rutile titanium(IV) oxide (space group P4_2/mnm, No. 136), substitutional iridium on the titanium site, net spin 1 μB at charge 0 and 0 μB at charge -1 by HISS (remark: depends on the cell's size; the host also self-traps holes; such values missed their lab check) => vertical emission energy for radiative capture of a hole by the defect in charge state -1 1.64 eV, vertical valence-band-to-defect transition energy, initial charge 0 3.16 eV
wurtzite aluminium nitride (space group P6_3mc, No. 186), interstitial oxygen, net spin 1 μB at charge -1 and 0 μB at charge -2, in a metastable form at charge -1 by HSE06 hybrid DFT (remark: one charge is never the lowest (negative U); such energies were too low in their lab check) => E_em for electron capture at q = -1 (vertical, if radiative) 1.61 eV, vertical electron photoionization energy of the defect in charge state -2 4.20 eV, vertical emission energy for radiative capture of a hole by the defect in charge state -2 1.39 eV, vertical valence-band-to-defect transition energy, initial charge -1 3.99 eV
cubic Y2O3 (space group Ia-3), Bi on Y's site, on the Y site with 6 O neighbours at a mean 2.28 Å, net spin 0 μB at charge -2 and 1 μB at charge -3, in a metastable form at charge -3 by r2SCAN meta-GGA (remark: one charge is never the lowest (negative U); one charge would lose its carrier to a band; the host also self-traps holes; such energies were too low in their lab check) => vertical emission energy for radiative capture of a hole by the defect in charge state -3 3.44 eV
zircon (ZrSiO4), silicon-site vacancy, net spin 2 μB at charge 0 and 1 μB at charge -1 by r2SCAN meta-GGA (remark: the same atoms are lower as another defect; such energies were too low in their lab check) => E_em for electron capture at q = 0 (vertical, if radiative) 2.39 eV, vertical electron photoionization energy of the defect in charge state -1 4.78 eV, vertical emission energy for radiative capture of a hole by the defect in charge state -1 0.45 eV, vertical valence-band-to-defect transition energy, initial charge 0 2.84 eV
4H-SiC (space group P63mc), interstitial Ru, net spin 0 μB at charge +2 and 1 μB at charge +1 by r2SCAN meta-GGA (remark: such energies were too low in their lab check) => E_em for electron capture at q = +2 (vertical, if radiative) 0.69 eV, vertical electron photoionization energy of the defect in charge state +1 1.28 eV, vertical emission energy for radiative capture of a hole by the defect in charge state +1 1.33 eV, vertical valence-band-to-defect transition energy, initial charge +2 1.92 eV
CuAu-I ordered InGaAs2 (space group P-4m2), As on Ga's site, net spin 0 μB at charge +2 and 1 μB at charge +1 by HSE06 hybrid DFT (remark: such energies were too low in their lab check) => E_em for electron capture at q = +2 (vertical, if radiative) 0.18 eV, vertical electron photoionization energy of the defect in charge state +1 0.52 eV, vertical emission energy for radiative capture of a hole by the defect in charge state +1 0.11 eV, vertical valence-band-to-defect transition energy, initial charge +2 0.45 eV
monoclinic hafnium(IV) oxide, defect pair of interstitial hydrogen and substitutional tungsten on the hafnium site, net spin 1 μB at charge 0 and 2 μB at charge -1 by DD-r2SCAN (remark: the host also self-traps holes; such values missed their lab check) => vertical emission energy for radiative capture of a hole by the defect in charge state -1 3.63 eV, vertical valence-band-to-defect transition energy, initial charge 0 6.31 eV
diamond cubic elemental silicon, defect pair of a tin substitutional and a selenium substitutional, net spin 0 μB at charge +2 and 1 μB at charge +1 by HSE06 hybrid DFT (remark: such energies were too low in their lab check) => E_em for electron capture at q = +2 (vertical, if radiative) 0.50 eV, vertical electron photoionization energy of the defect in charge state +1 0.57 eV, vertical emission energy for radiative capture of a hole by the defect in charge state +1 0.57 eV, vertical valence-band-to-defect transition energy, initial charge +2 0.63 eV
ceria (ceric oxide) (space group Fm-3m, No. 225), substitutional scandium on the cerium site, net spin 1 μB at charge 0 and 0 μB at charge -1 by DD-r2SCAN (remark: such values missed their lab check) => E_em for electron capture at q = 0 (vertical, if radiative) 1.30 eV, vertical valence-band-to-defect transition energy, initial charge 0 2.30 eV
α-aluminum(III) oxide (space group R-3c, No. 167), substitutional carbon on the oxygen site, net spin 1 μB at charge +5 and 0 μB at charge +4, in a metastable form at charge +4 by HISS (remark: it has rearranged away from the named sites; one charge is never the lowest (negative U); the same atoms are lower as another defect; an unsure charge correction; such values missed their lab check) => E_em for electron capture at q = +5 (vertical, if radiative) 5.55 eV, vertical valence-band-to-defect transition energy, initial charge +5 3.90 eV
low quartz (silicon(IV) oxide), defect pair of substitutional phosphorus on the silicon site and substitutional carbon on the oxygen site, net spin 2 μB at charge +1 and 1 μB at charge 0 by HSE06 hybrid DFT (remark: such energies were too low in their lab check) => E_em for electron capture at q = +1 (vertical, if radiative) 3.21 eV, vertical electron photoionization energy of the defect in charge state 0 5.92 eV, vertical emission energy for radiative capture of a hole by the defect in charge state 0 1.91 eV, vertical valence-band-to-defect transition energy, initial charge +1 4.62 eV
beta-trisilicon tetranitride (space group P6_3/m, No. 176), defect pair of a nitrogen-site vacancy and substitutional carbon on the nitrogen site, on the N site with 3 Si neighbours at a mean 1.73 Å and the N site with 3 Si neighbours at a mean 1.74 Å, net spin 1 μB at charge -1 and 0 μB at charge -2, in a metastable form at charge -2 by HISS (remark: the pair isn't bound at some charges; such values missed their lab check) => E_em for electron capture at q = -1 (vertical, if radiative) 0.93 eV, vertical electron photoionization energy of the defect in charge state -2 3.37 eV, vertical emission energy for radiative capture of a hole by the defect in charge state -2 3.25 eV, vertical valence-band-to-defect transition energy, initial charge -1 5.69 eV
MgO (magnesium monoxide) (space group Fm-3m, No. 225), substitutional rhenium on the magnesium site, net spin 1 μB at charge +4 and 2 μB at charge +3 by HISS (remark: an unsure charge correction; such values missed their lab check) => E_em for electron capture at q = +4 (vertical, if radiative) 5.96 eV, vertical valence-band-to-defect transition energy, initial charge +4 1.85 eV
zinc blende cadmium(II) telluride, substitutional molybdenum on the cadmium site, net spin 3 μB at charge +1 and 4 μB at charge 0 by HISS (remark: such values missed their lab check) => E_em for electron capture at q = +1 (vertical, if radiative) 0.68 eV, vertical electron photoionization energy of the defect in charge state 0 1.35 eV, vertical emission energy for radiative capture of a hole by the defect in charge state 0 0.50 eV, vertical valence-band-to-defect transition energy, initial charge +1 1.17 eV
ordered Hf0.5Zr0.5O2 (space group Pc, No. 7), defect pair of an oxygen-site vacancy and substitutional scandium on the hafnium site, on the O site with 2 Hf + 1 Zr neighbours at a mean 2.11 Å, net spin 1 μB at charge 0 and 0 μB at charge -1, in a metastable form at charge -1 by r2SCAN meta-GGA (remark: the host also self-traps holes; such energies were too low in their lab check) => vertical emission energy for radiative capture of a hole by the defect in charge state -1 2.87 eV, vertical valence-band-to-defect transition energy, initial charge 0 4.41 eV
baddeleyite (zirconium(IV) oxide), substitutional copper on the zirconium site, net spin 1 μB at charge 0 and 0 μB at charge -1 by HISS (remark: the spin is unsure; a lower electronic state was found; the host also self-traps holes; such values missed their lab check) => vertical emission energy for radiative capture of a hole by the defect in charge state -1 0.15 eV, vertical valence-band-to-defect transition energy, initial charge 0 3.23 eV
zinc-blende SiGe (space group F-43m), Sb on Si's site next to a vacancy of Si, an ordered alloy, net spin 1 μB at charge 0 and 2 μB at charge -1 by HSE06 hybrid DFT (remark: the same atoms are lower as another defect; the spin is unsure; such energies were too low in their lab check) => E_em for electron capture at q = 0 (vertical, if radiative) 0.48 eV, vertical electron photoionization energy of the defect in charge state -1 0.70 eV, vertical emission energy for radiative capture of a hole by the defect in charge state -1 0.39 eV, vertical valence-band-to-defect transition energy, initial charge 0 0.62 eV
B4 zinc monoxide, substitutional iridium on the zinc site, net spin 0 μB at charge +3 and 1 μB at charge +2 by HISS (remark: such values missed their lab check) => E_em for electron capture at q = +3 (vertical, if radiative) 1.10 eV, vertical valence-band-to-defect transition energy, initial charge +3 2.36 eV
hexagonal gallium mononitride, defect pair of interstitial fluorine and a gallium-site vacancy, net spin 2 μB at charge 0 and 1 μB at charge -1 by DD-r2SCAN (remark: the same atoms are lower as another defect; the spin is unsure; such values missed their lab check) => E_em for electron capture at q = 0 (vertical, if radiative) 1.15 eV, vertical electron photoionization energy of the defect in charge state -1 2.41 eV, vertical emission energy for radiative capture of a hole by the defect in charge state -1 1.28 eV, vertical valence-band-to-defect transition energy, initial charge 0 2.54 eV
β-gallium sesquioxide, substitutional rhenium on the gallium site, on the Ga site with 6 O neighbours at a mean 2.00 Å, net spin 1 μB at charge +3 and 2 μB at charge +2 by HISS (remark: such values missed their lab check) => E_em for electron capture at q = +3 (vertical, if radiative) 2.83 eV, vertical electron photoionization energy of the defect in charge state +2 5.06 eV
hexagonal La2O3 (space group P-3m1), Sb on La's site, net spin 1 μB at charge -1 and 0 μB at charge -2, in a metastable form at charge -2 by HISS (remark: one charge is never the lowest (negative U); such values missed their lab check) => E_em for electron capture at q = -1 (vertical, if radiative) 0.17 eV, vertical electron photoionization energy of the defect in charge state -2 2.80 eV
zinc blende indium monophosphide (space group F-43m, No. 216), substitutional antimony on the indium site, net spin 1 μB at charge +1 and 0 μB at charge 0 by HISS (remark: such values missed their lab check) => E_em for electron capture at q = +1 (vertical, if radiative) 0.12 eV, vertical electron photoionization energy of the defect in charge state 0 0.54 eV, vertical emission energy for radiative capture of a hole by the defect in charge state 0 1.19 eV, vertical valence-band-to-defect transition energy, initial charge +1 1.61 eV
C (carbon) (space group Fd-3m, No. 227), defect pair of interstitial hydrogen and a nitrogen substitutional, net spin 1 μB at charge +1 and 0 μB at charge 0 by HSE06 hybrid DFT (remark: such energies were too low in their lab check) => E_em for electron capture at q = +1 (vertical, if radiative) 3.79 eV, vertical electron photoionization energy of the defect in charge state 0 4.97 eV, vertical emission energy for radiative capture of a hole by the defect in charge state 0 0.33 eV, vertical valence-band-to-defect transition energy, initial charge +1 1.51 eV
zinc blende gallium monophosphide (space group F-43m, No. 216), interstitial hydrogen, net spin 0 μB at charge +1 and 1 μB at charge 0, in a metastable form at charge 0 by r2SCAN meta-GGA (remark: one charge is never the lowest (negative U); such energies were too low in their lab check) => E_em for electron capture at q = +1 (vertical, if radiative) 0.28 eV, vertical electron photoionization energy of the defect in charge state 0 0.78 eV, vertical emission energy for radiative capture of a hole by the defect in charge state 0 1.07 eV, vertical valence-band-to-defect transition energy, initial charge +1 1.57 eV
rhombohedral lanthanum aluminium oxide (space group R-3c, No. 167), substitutional cobalt on the aluminum site, net spin 1 μB at charge +1 and 0 μB at charge 0 by HISS (remark: such values missed their lab check) => E_em for electron capture at q = +1 (vertical, if radiative) 4.14 eV, vertical electron photoionization energy of the defect in charge state 0 5.90 eV, vertical emission energy for radiative capture of a hole by the defect in charge state 0 0.26 eV, vertical valence-band-to-defect transition energy, initial charge +1 2.02 eV
α-quartz GeO2 (space group P3121), P on Ge's site, net spin 1 μB at charge 0 and 0 μB at charge -1 by DD-r2SCAN (remark: one charge is never the lowest (negative U); such values missed their lab check) => E_em for electron capture at q = 0 (vertical, if radiative) 0.77 eV, vertical electron photoionization energy of the defect in charge state -1 3.55 eV, vertical emission energy for radiative capture of a hole by the defect in charge state -1 4.28 eV, vertical valence-band-to-defect transition energy, initial charge 0 7.05 eV
zinc blende gallium monoarsenide, substitutional oxygen on the arsenic site, net spin 0 μB at charge +1 and 1 μB at charge 0 by DD-r2SCAN (remark: one charge is never the lowest (negative U); such values missed their lab check) => E_em for electron capture at q = +1 (vertical, if radiative) 0.05 eV, vertical electron photoionization energy of the defect in charge state 0 0.82 eV, vertical emission energy for radiative capture of a hole by the defect in charge state 0 0.53 eV, vertical valence-band-to-defect transition energy, initial charge +1 1.30 eV
InGaZnO4 (indium gallium zinc oxide) (space group P2/m, No. 10), defect pair of a gallium-site vacancy and substitutional tungsten on the indium site, with its cations ordered, on the In site with 6 O neighbours at a mean 2.19 Å, net spin 1 μB at charge +1 and 0 μB at charge 0, in a metastable form at charge +1 by HSE06 hybrid DFT (remark: the same atoms are lower as another defect; such energies were too low in their lab check) => E_em for electron capture at q = +1 (vertical, if radiative) 0.97 eV, vertical electron photoionization energy of the defect in charge state 0 2.92 eV, vertical emission energy for radiative capture of a hole by the defect in charge state 0 0.10 eV, vertical valence-band-to-defect transition energy, initial charge +1 2.05 eV
Si2N2O (space group Cmc21), Fe on Si's site, net spin 3 μB at charge +1 and 4 μB at charge 0 by DD-r2SCAN (remark: the spin is unsure; such values missed their lab check) => E_em for electron capture at q = +1 (vertical, if radiative) 6.01 eV, vertical electron photoionization energy of the defect in charge state 0 7.87 eV, vertical emission energy for radiative capture of a hole by the defect in charge state 0 0.18 eV, vertical valence-band-to-defect transition energy, initial charge +1 2.03 eV
hafnon (hafnium(IV) silicate), substitutional nickel on the hafnium site, net spin 2 μB at charge 0 and 3 μB at charge -1 by r2SCAN meta-GGA (remark: one charge would lose its carrier to a band; such energies were too low in their lab check) => E_em for electron capture at q = 0 (vertical, if radiative) 1.26 eV, vertical valence-band-to-defect transition energy, initial charge 0 4.73 eV
rutile SnO2 (space group P42/mnm), Fe on Sn's site, net spin 3 μB at charge +1 and 4 μB at charge 0 by r2SCAN meta-GGA (remark: a lower electronic state was found; such energies were too low in their lab check) => E_em for electron capture at q = +1 (vertical, if radiative) 0.47 eV, vertical valence-band-to-defect transition energy, initial charge +1 1.31 eV